[r²SCAN+U] CoO (cobaltous oxide) in C2221, No. 20: net magnetic moment = 0.00 μB/atom
[r²SCAN] U4CPO2 in C2/m, No. 12: net magnetic moment = 0.00 μB/atom
[r²SCAN] MoMn4B5 in P-1, No. 2: net magnetic moment = 0.95 μB/atom
[r²SCAN+U+rVV10] K2LiFeCl6 in P21/c, No. 14: net magnetic moment = 0.00 μB/atom
[r²SCAN+U] KFeThO4 in P4/nmm, No. 129: net magnetic moment = 0.00 μB/atom
[r²SCAN] K2CrReO6 in Fm-3m, No. 225: net magnetic moment = 0.00 μB/atom
[r²SCAN+rVV10] LiPO2F2 (lithium phosphorodifluoridate) in Cmcm, No. 63: net magnetic moment = 0.00 μB/atom
[r²SCAN] Mn2Rh4AlGe in P4/mmm: net magnetic moment = 1.15 μB/atom
[r²SCAN] Pt3CrO8 in P2/m, No. 10: net magnetic moment = 0.17 μB/atom
[r²SCAN] KMoF4 in Immm: net magnetic moment = 0.00 μB/atom
[r²SCAN] Cu3TaSe2S2 in Cmm2, No. 35: net magnetic moment = 0.00 μB/atom
[PBE] BaMoO2F in P4/mmm, No. 123: net magnetic moment = 0.00 μB/atom
[rev-vdW-DF2] Pd3S4Cl2 in P-1, No. 2: net magnetic moment = 0.00 μB/atom
[r²SCAN] Ca2IrO4 in Pbam, No. 55: net magnetic moment = 0.00 μB/atom
[r²SCAN+rVV10] CsKTa2Se6 in Cm, No. 8: net magnetic moment = 0.00 μB/atom
[r²SCAN] NaCu2S2 in I4/mmm, No. 139: net magnetic moment = 0.00 μB/atom
[PBE] TlSr2I5 in I4/mcm, No. 140: net magnetic moment = 0.00 μB/atom
[r²SCAN] Tl3VO4 (thallium(I) orthovanadate) in Imm2, No. 44: net magnetic moment = 0.00 μB/atom
[r²SCAN+U] MnPtO3 in R-3, No. 148: net magnetic moment = 0.00 μB/atom
[HSE06] TlHgF3 in Pm-3m, No. 221: net magnetic moment = 0.00 μB/atom
[PBE] IrO2 in Pa-3: net magnetic moment = 0.00 μB/atom
[r²SCAN] NaCa2SbH2 in Cmcm, No. 63: net magnetic moment = 0.00 μB/atom
[PBE] Li5N2H2(NH2) in P1, No. 1: net magnetic moment = 0.00 μB/atom
[r²SCAN+rVV10] Ni3Be2Sb2 in R-3m: net magnetic moment = 0.00 μB/atom
[r²SCAN] EuSi(PO4)2 in P-4, No. 81 (remark: the magnetic order is undecided): net magnetic moment = 0.58 μB/atom
[r²SCAN+rVV10] BaGa2SiTe6 in P1, No. 1: net magnetic moment = 0.00 μB/atom
[PBE] KAu2 in I4/mmm, No. 139: net magnetic moment = 0.00 μB/atom
[r²SCAN+rVV10] Ba2CdP2 in Cmc21, No. 36: net magnetic moment = 0.00 μB/atom
[r²SCAN+rVV10] CsAgFeTe2 in I-4m2, No. 119: net magnetic moment = 0.00 μB/atom
[r²SCAN] RhPdAl2 in Fm-3m, No. 225: net magnetic moment = 0.00 μB/atom
[r²SCAN] SrCu3Sn4O12 in Im-3, No. 204: net magnetic moment = 0.15 μB/atom
[r²SCAN+rVV10] Mg(HF)2(BF4)2 in P21/c, No. 14: net magnetic moment = 0.00 μB/atom